Computed values

crystal & symmetry & system & method & remark & result \\
\hline
amorphous InGaZnO4 of low density (5.24 g/cm³) & - & O atom (bonded to 2 In and 2 Zn; 3.36 Å from the defect) at an O vacancy holding one H (charge +1; as H on metal; the missing O was bonded to 1 In, 1 Ga and 1 Zn; nearest metals Ga at 1.6 Å, Zn at 2.1 Å, In at 2.5 Å, Zn at 3.0 Å and In at 3.6 Å) & HSE06 on r²SCAN geometries & such values missed their lab check; a learned potential made the glass & quadrupole coupling C_Q of ¹⁷O -3.53 MHz \\
diamond cubic Si & Fd-3m & Co on Si's site, charge -1, spin 1, about Cs symmetry, nucleus: Si with 4 Si at 2.34 to 2.36 Å, 3.9 Å from the atom with the most spin & hybrid DFT (HSE06) & the isotropic part lacks core polarization & isotropic ²⁹Si hyperfine coupling a -9.78 MHz; axial ²⁹Si hyperfine coupling b (A∥ = a + 2b) -1.26 MHz \\
alpha-gallium(III) nitride & - & $\mathrm{Ba_{Ga}}$ defect, charge -1, no free-carrier scattering, 1e20 defects/cm³ & PBEsol (partly with r²SCAN force constants) + T-matrix and Boltzmann transport & the same calculation in r2SCAN missed its lab check on dopants that give free carriers; the defect's scattering is probably a little low; from a small supercell, whose images affect the defect strongly & mean phonon-defect scattering rate (1 THz) 0.57 ns⁻¹; mean phonon-defect scattering rate (1.5 THz) 6.3 ns⁻¹; mean phonon-defect scattering rate (2 THz) 170 ns⁻¹; mean phonon-defect scattering rate (3 THz) 72 ns⁻¹; mean phonon-defect scattering rate (4 THz) 72 ns⁻¹; mean phonon-defect scattering rate (6 THz) 61 ns⁻¹ \\
polar o-phase (Pca21) Hf$_{0.5}$Zr$_{0.5}$O$_{2}$(001) with VN(110) top and bottom contacts shorted together & - & 8 cation planes thick, ordered alloy, rock-salt VN strained to fit the film, single domain, polarization counted from cubic fluorite, at the interface that the polarization points away from & r²SCAN+rVV10 & not checked against measurements; the electrode is strained by up to 6.4%; an electrode reconstructed; an interface reacted; the film reconstructed here & areal density of contacts from the film's O to the electrode's V 16.4 per nm²; shortest length of contacts from the film's O to the electrode's V 1.92 Å; mean length of contacts from the film's O to the electrode's V 2.07 Å; areal density of contacts from the film's Zr to the electrode's N 5.0 per nm²; shortest length of contacts from the film's Zr to the electrode's N 1.95 Å; mean length of contacts from the film's Zr to the electrode's N 2.31 Å \\